Calculated properties

r2SCAN meta-GGA gives tetragonal BaGeIrMg2 [P4/mmm] a nearest neighbours (Ir–Ge) of 2.38 Å, a nearest neighbours (Mg–Ir) of 2.54 Å and a nearest neighbours (Ba–Mg) of 3.49 Å.
r2SCAN meta-GGA predicts that orthorhombic AgPPtS2 [Cmc2_1] has a mean Bader basin volume (Ag) of 20.3 Å³, a mean Bader basin volume (Pt) of 17.1 Å³, a mean Bader basin volume (P) of 13.8 Å³ and a mean Bader basin volume (S) of 20.3 Å³.
r2SCAN+rVV10 gives orthorhombic Ag2SiTe3 [Imm2] a mean Bader basin volume (Ag) of 24.8 Å³, a mean Bader basin volume (Si) of 18.0 Å³ and a mean Bader basin volume (Te) of 37.4 Å³.
r2SCAN+rVV10 shifted to the HSE06 gap gives C8HCsN4O2 [P-1] a calculated onset above band gap of 0.04 eV, an onset of direct absorption at 10 per μm of 2.46 eV, a direct absorption at 589 nm of 0.00 per μm and an efficiency of an ideal solar cell 0.5 μm thick by direct absorption of 11.1 %.
r2SCAN+rVV10 gives tetragonal Cl2CuO2Pb2 [I4/mmm] a net magnetic moment of 0.0 μB per atom.
r2SCAN meta-GGA predicts that Zr10GaSb6 [P-31m] has a unscreened plasma energy of free electrons of 2.47 eV, a least unscreened plasma energy over polarisations of 1.86 eV, a lowest plasmon of 17.29 eV, a sunlight absorbed by an opaque piece of 46 %, a daylight through a 10 nm film of 28 % and a width of hyperbolic range of 0.00 eV.
r2SCAN+rVV10 predicts that monoclinic Br6CsPbRu [C2] has a magnetisation of 0.036 T.
r2SCAN meta-GGA gives orthorhombic Ge7Ru2Sr3 [Cmmm] a plasma frequency of 3.54 eV, a rms Fermi velocity of 4.66 ×10⁵ m/s, a resistivity times mean free path of 19.5 ×10⁻¹⁶ Ω m², a lowest plasma frequency of 2.14 eV, a highest plasma frequency of 4.24 eV and a resistivity times mean free path along best axis of 13.5 ×10⁻¹⁶ Ω m².
r2SCAN meta-GGA predicts that cubic Cr4IrRu [F-43m] has an absorption of a small sphere in water (400 to 700 nm) of 8.0 μm²/μm³ and an absorption of a small sphere in water (700 to 1350 nm) of 2.7 μm²/μm³.
HSE06 hybrid DFT gives monoclinic Ba5O6Sr [C2/m] a calculated band gap of 3.5 eV.
r2SCAN meta-GGA gives orthorhombic InIr2Mg2 [Immm] an elastic constant (C44) of 21.3 GPa, an elastic constant (C55) of 52.6 GPa and an elastic constant (C66) of 50.2 GPa.
r2SCAN+rVV10 predicts that trigonal ordered Cs1.5Rb0.5ZnCl4 [P-3m1] has a hole mass (in the ab plane) of 6.8 m_e and a hole mass (along c) of 16 m_e.
r2SCAN+rVV10 shifted to the HSE06 gap predicts that monoclinic PmSe4SmTl2 [P2/m] (remark: 4f levels left out) has a calculated onset above band gap of 1.05 eV, an onset of direct absorption at 10 per μm of 3.45 eV, a direct absorption at 589 nm of 0.00 per μm and an efficiency of an ideal solar cell 0.5 μm thick by direct absorption of 5.0 %.
r2SCAN+rVV10 predicts that orthorhombic CaInSe3Tl [Cmcm] has an electrons per atom (filled shells, Se 4p) of 4.8 and a band centre from the valence band top (filled shells, Se 4p) of -1.77 eV.
r2SCAN meta-GGA predicts that Ni2MnIn [Fm-3m] (remark: elastically unstable) has an elastic constant (C11) of 102 GPa, an elastic constant (C12) of 161 GPa and an elastic constant (C44) of 94.1 GPa.
r2SCAN+rVV10 predicts that monoclinic Ag2PRbSSe3 [Cm] has an electron mass (at 16° from [101]) of 0.18 m_e, an electron mass (along b) of 0.19 m_e and an electron mass (at 6° from [10−1]) of 0.28 m_e.
r2SCAN meta-GGA predicts that Hf2ZrNiPt2Al3 [Amm2] has an elastic constant (C44) of 84.5 GPa, an elastic constant (C55) of 111 GPa and an elastic constant (C66) of 107 GPa.
r2SCAN meta-GGA gives YPd15Sn4 [P4/mmm] a reflectance (450 nm) of 59 %, a reflectance (550 nm) of 66 %, a reflectance (633 nm) of 65 % and a reflectance (650 nm) of 65 %.
r2SCAN+U+rVV10 predicts that Mn5AuCl12 [C2/m] has a net magnetic moment of 0.0 μB per atom.
r2SCAN+rVV10 gives cubic Bi3In5S12 [Ia-3d] a nearest neighbours (In–S) of 2.44 Å and a nearest neighbours (Bi–S) of 2.98 Å.
r2SCAN meta-GGA predicts that CaScO(AsO4) [C2/c] has a mean Bader charge (Ca) of 1.65 e, a mean Bader charge (Sc) of 2.13 e, a mean Bader charge (As) of 2.82 e and a mean Bader charge (O) of -1.32 e.
r2SCAN meta-GGA predicts that hexagonal Ba4F14Zn3 [P-62m] has an electron mass (in the ab plane) of 0.58 m_e and an electron mass (along c) of 0.64 m_e.
r2SCAN meta-GGA gives tetragonal B4Ba5O14Te [P4/mnc] a bulk over shear modulus of 2.27, a longitudinal sound speed of 4.83 km/s, a transverse sound speed of 2.54 km/s, a mean sound speed of 2.85 km/s, a Debye temperature of 349 K and a minimum lattice thermal conductivity of 0.94 W/(m K).
r2SCAN+rVV10 shifted to the HSE06 gap gives rhombohedral Ce3Cs3Te8Th [R-3m] a refractive index at 589 nm (across c) of 2.54 and a refractive index at 589 nm (along c) of 2.30.